DFT results

Formula & System & Functional & Remark & Energy relative to the wurtzite phase [meV per formula unit] \\
\hline
Al0.67Sc0.33N in the NaCl (B1) structure containing 4.17% gadolinium on the metal sites & relaxed lattice parameters and positions (zero stress), one Al30Sc16Gd2N48 SQS, no configurational averaging & GGA-PBEsol & the same calculation in r2SCAN+rVV10 missed its lab check & 77.1 \\
GaN:Lu (25 cat%), layered hexagonal structure with the layers fixed flat & relaxed lattice parameters and positions (zero stress), one Ga36Lu12N48 SQS, no configurational averaging & DFT-LDA & not checked against measurements & 283.4 \\
GaN in the NaCl (B1) structure containing 33.3% yttrium on the metal sites & relaxed lattice parameters and positions (zero stress), one Ga32Y16N48 SQS, no configurational averaging & GGA-PBEsol & the same calculation in r2SCAN+rVV10 missed its lab check & 373.4 \\
AlN:Sc (layered hexagonal, planarity enforced, 25% of all cation sites, alternate (0001) planes doped) & Al36Sc12N48 cell at its equilibrium lattice parameters & DFT-LDA & not checked against measurements & 85.2 \\
ZnO in the NaCl (B1) structure containing 33.3% magnesium on the metal sites & relaxed lattice parameters and positions (zero stress), one Zn32Mg16O48 SQS, no configurational averaging & r²SCAN & the same calculation in r2SCAN+rVV10 missed its lab check & 65.0 \\
rock salt GaN with Sc on 25% of the cation sites & stress-free, one quasi-random Ga36Sc12N48 cell & r²SCAN & the same calculation in r2SCAN+rVV10 missed its lab check & 528.8 \\
rs-Al0.67Sc0.33N doped with 12.5% O (anion-site basis) and containing 4.17% compensating cation vacancies (cation-site basis) & relaxed lattice parameters and positions (zero stress), one Al30Sc16N42O6 SQS, no configurational averaging & HSE06 on r2SCAN+rVV10 geometries & the same calculation in r2SCAN+rVV10 missed its lab check & 101.2 \\
lutetium-doped zinc blende AlN, 4.17 at.% on the cation sublattice & relaxed lattice parameters and positions (zero stress), one Al46Lu2N48 SQS, no configurational averaging & DFT-LDA & not checked against measurements & 50.8 \\
rs-AlN with 16.7 cation% Ca and 16.7 cation% Ti & relaxed lattice parameters and positions (zero stress), one Al32Ca8Ti8N48 SQS, no configurational averaging & DFT-LDA & the same calculation in r2SCAN+rVV10 missed its lab check & 130.9 \\
Al0.83Sc0.17N in the NaCl (B1) structure containing 2.08% indium on the metal sites & relaxed lattice parameters and positions (zero stress), one Al39Sc8InN48 SQS, no configurational averaging & r²SCAN & the same calculation in r2SCAN+rVV10 missed its lab check & 272.1 \\
rock salt GaN with Mg on 33.3% of the cation sites and Ta on 16.7% of the cation sites & stress-free, one quasi-random Ga24Mg16Ta8N48 cell & GGA-PBEsol & the same calculation in r2SCAN+rVV10 missed its lab check & 182.2 \\
Li-Zr co-doped h-BN-like GaN (4.17% Li, 8.33% Zr of cation sites), constrained to be planar & relaxed lattice parameters and positions (zero stress), one Ga42Zr4Li2N48 SQS, no configurational averaging & r2SCAN+rVV10 & not checked against measurements & 364.3 \\